First-principles data

## monoclinic NaMoO3(IO3) (space group P2_1, No. 4)
r²SCAN shifted to the HSE06 gap results
direct optical absorption onset E_onset at 1 μm⁻¹: 4.10 eV
computed absorption onset energy minus bandgap: 0.44 eV
direct optical absorption onset E_onset at 10 μm⁻¹: 4.77 eV
direct absorption coefficient at 589 nm: 0.00 per μm
ideal solar cell efficiency for a 0.5 μm thick absorber with direct absorption only: 0.0 %

## orthorhombic Sr4NF5 (space group Immm, No. 71)
r²SCAN shifted to the HSE06 gap results
direct optical absorption onset E_onset at 1 μm⁻¹: 2.93 eV
computed absorption onset energy minus bandgap: 0.20 eV
direct optical absorption onset E_onset at 10 μm⁻¹: 4.27 eV
direct absorption coefficient at 589 nm: 0.00 per μm
ideal solar cell efficiency for a 0.5 μm thick absorber with direct absorption only: 4.9 %

## monoclinic C12H24S4 (space group P2_1, No. 4)
r²SCAN+rVV10 shifted to the HSE06 gap results
direct optical absorption onset E_onset at 1 μm⁻¹: 5.47 eV
computed absorption onset energy minus bandgap: 0.06 eV
direct optical absorption onset E_onset at 10 μm⁻¹: 6.66 eV
direct absorption coefficient at 589 nm: 0.00 per μm
ideal solar cell efficiency for a 0.5 μm thick absorber with direct absorption only: 0.0 %

## monoclinic K14In4O13 (space group P2_1/c, No. 14)
r²SCAN shifted to the HSE06 gap results
direct optical absorption onset E_onset at 1 μm⁻¹: 3.40 eV
computed absorption onset energy minus bandgap: 0.10 eV
direct optical absorption onset E_onset at 10 μm⁻¹: 3.96 eV
direct absorption coefficient at 589 nm: 0.00 per μm
ideal solar cell efficiency for a 0.5 μm thick absorber with direct absorption only: 1.8 %